DFT results

Calculations on Mo2WAl (Imm2) with WC (remark: doubtful: it includes the strain energy of another functional's geometry) yield an energy of mixing from Mo3Al and W3Al in the Immm structure of -10.45 meV/atom.

With GGA-PBE, we obtain for Li3PSe4 (100) (I-42m) (14.9 Å slab) an ionization energy of 5.34 eV.